Simulation summary

Calculations on the (110) surface of chalcopyrite AgGaS2 in I-42d (10.0 Å film) with LDA (remark: doubtful: it includes the strain energy of another functional's geometry) yield a surface energy of 0.55 J/m2.

Calculations on the (001) surface of CsGaS2-mC16 in C2/c (8.3 Å film) with PET-OMAD-S (machine-learned potential) yield a surface energy of 0.41 J/m2.